Computed values

At the r²SCAN level, a (010) film of WZrSi₂ (about 10 Å thick (on the ordered crystal's own axes), with Ta for the outermost Zr) shows a density of states within about 0.2 eV of the Fermi energy of 0.796 states/eV per atom.

According to GGA-PBE, VNiSi (110) in F4̄3m (9.7 Å film) (remark: doubtful) has a density of states within about 0.2 eV of the Fermi energy of 0.786 states/eV per atom.

According to DFT-LDA, NbAlN₂ (112̄0) in P3̄m1 (4.3 Å film) has a density of states within about 0.2 eV of the Fermi energy of 0.435 states/eV per atom.

According to PBE+D3(BJ), a sheet of 1T-PtSSe (3 layers) (remark: doubtful) has a density of states within about 0.2 eV of the Fermi energy of 0.155 states/eV per atom.

According to GGA-PBE, LaTe3 in Cmcm has a density of states within about 0.2 eV of the Fermi energy of 0.244 states/eV per atom.

At the GGA-PBE level, TaVC₂ (110) in P4/mmm (10.9 Å film) shows a density of states within about 0.2 eV of the Fermi energy of 0.545 states/eV per atom.

According to r²SCAN, CrB-type CaSi (001) in Cmcm (7.7 Å film) has a density of states within about 0.2 eV of the Fermi energy of 0.439 states/eV per atom.

At the r²SCAN level, fcc Pt (001) (4.0 Å film) shows a density of states within about 0.2 eV of the Fermi energy of 1.864 states/eV per atom.

According to GGA-PBE, a (100) film of InBi (about 12 Å thick, with Sb for the outermost Bi) has a density of states within about 0.2 eV of the Fermi energy of 0.437 states/eV per atom.

According to revPBE, ZrWTe8 in P422 has a density of states within about 0.2 eV of the Fermi energy of 0.272 states/eV per atom.

At the r²SCAN+D3(BJ) level, KIn₄ in I4/mmm shows a density of states within about 0.2 eV of the Fermi energy of 0.336 states/eV per atom.

At the optB88-vdW level, SnPtSe₄ in P2/m (remark: doubtful) shows a density of states within about 0.2 eV of the Fermi energy of 0.078 states/eV per atom.

According to GGA-PBE, CoCrSi₂ (001) in P2₁ (13.7 Å film) has a density of states within about 0.2 eV of the Fermi energy of 0.654 states/eV per atom, a spin polarization near the Fermi level of -21.37 % and a maximum site-projected spin moment of 2.636 Bohr magnetons.

At the GGA-PBE level, B20 PtAl (110) (10.4 Å film) shows a density of states within about 0.2 eV of the Fermi energy of 0.366 states/eV per atom.

At the GGA-PBE level, D03 Fe₃Si (110) (5.9 Å film) shows a density of states within about 0.2 eV of the Fermi energy of 0.907 states/eV per atom, a spin polarization near the Fermi level of -39.46 % and a maximum site-projected spin moment of 2.632 Bohr magnetons.

At the GGA-PBE level, the (110) surface of L10 FePd in P4/mmm (9.6 Å film) shows a density of states within about 0.2 eV of the Fermi energy of 0.893 states/eV per atom, a spin polarization near the Fermi level of -68.06 % and a maximum site-projected spin moment of 3.140 Bohr magnetons.